DFT results

- CH2CH2CCCHCHC* + O* -> CHCH2CCCHCHC* + OH* on Ir (211): optB88-vdW//rev-vdW-DF2 (remark: not checked against measurements) reaction energy (each species adsorbed separately) 0.08 eV
- reaction MoCp(NO)* → Mo(Cp)* + NO* on Mo(321): RPBE//rev-vdW-DF2 (remark: this method puts whole depositions too far uphill) reaction energy (each species adsorbed separately) -0.03 eV
- reaction HCOOH* → HCO* + OH* on Ru(10-15) precovered with 0.6 cymene per nm², 1.69 nm² cell, cymene: p-cymene: optB88-vdW//rev-vdW-DF2 (remark: not checked against measurements; an adsorbed state may be short-lived; the search may have missed a lower arrangement of the layer) reaction energy (each species adsorbed separately) -0.89 eV
- amorphous SiO2 with 4.1 OH per nm², carrying the product of O-H* + Mo(C6H6)2 → O-Mo(C6H6)(C6H6·H)*, reaction Mo(C6H6)(C6H6·H)* + H2 → MoH(C6H6)* + C6H6·H2, 1.45 nm² cell: HSE06-D3(BJ)//r2SCAN+rVV10 (remark: not checked against measurements; one patch of a glass that a learned potential made; the precursor's own reaction is doubtful; the slab has a lower form) reaction energy (from the separated reactants to the adsorbed products) 0.08 eV, reaction energy (from the separated reactants to the separated products) 1.45 eV, desorption energy of the gaseous product 1.36 eV
- NH2N* dissociation to NHN* + H* at the (111) surface of rhodium: optB88-vdW//rev-vdW-DF2 (remark: not checked against measurements) reaction energy (each species adsorbed separately) 0.14 eV
- elementary step Nb(CH3)Cl2* + * → Nb(CH3)Cl* + Cl* on NbSi2(10-12) with Si termination: optB88-vdW//rev-vdW-DF2 (remark: this method puts whole depositions too far uphill; the surface itself rearranges) reaction energy (each species adsorbed separately) 0.04 eV